DFT results

BaPt2Sn2 (C2/m) was studied in r²SCAN, where its states at the Fermi level equals 0.35 per eV per atom.
Within r²SCAN, Rh<sub>4</sub>CuGa<sub>5</sub> (P4/mmm) is found to have a states at the Fermi level of 0.26 per eV per atom.
V<sub>10</sub>Ge<sub>6</sub>B (P-31m) was studied in r²SCAN, where its states at the Fermi level equals 0.63 per eV per atom.
Within r²SCAN, Y<sub>2</sub>Pt<sub>3</sub>GeSi<sub>4</sub> (P-4m2) is found to have a states at the Fermi level of 0.28 per eV per atom.
BaN<sub>4</sub> (P-1) was studied in r²SCAN, where its states at the Fermi level equals 0.45 per eV per atom.
MgZrIrCu (F-43m) was studied in r²SCAN, where its states at the Fermi level equals 0.61 per eV per atom.
Within r²SCAN, Ca<sub>2</sub>AgZn<sub>7</sub> (P-4m2) is found to have a states at the Fermi level of 0.45 per eV per atom.
Within r²SCAN, Zr<sub>4</sub>GaGe (P4/mcc) is found to have a states at the Fermi level of 0.74 per eV per atom.
ScMn<sub>5</sub>Ga<sub>7</sub> (Imm2) was studied in r²SCAN, where its states at the Fermi level equals 0.52 per eV per atom.
Within r²SCAN, RhZn<sub>2</sub>Ge<sub>2</sub> (C2/m) is found to have a states at the Fermi level of 0.28 per eV per atom.
Within r²SCAN, Ca<sub>2</sub>Sn<sub>3</sub> (Cmce) is found to have a states at the Fermi level of 0.44 per eV per atom.
TiPd6Au5 (Cmmm) was studied in r²SCAN, where its states at the Fermi level equals 0.39 per eV per atom.